| formula | symmetry | method | result |
|---|---|---|---|
| N2 Y3 | R-3m, no. 166 | r2SCAN+D4 | modulus of rigidity (G) 50 GPa; modulus of elasticity 128 GPa |
| K4 Mg1 P14 | P1, no. 1 | HSE06 | computed direct band gap 3.11 eV |
| Ag3 S2 Tl1 | P-3m1, no. 164 | HSE06 | computed direct band gap 2.21 eV |
| SnGe2O6 | Pbcn | HSE06 | computed direct band gap 3.75 eV; D_calc 6.69 g/cm3 |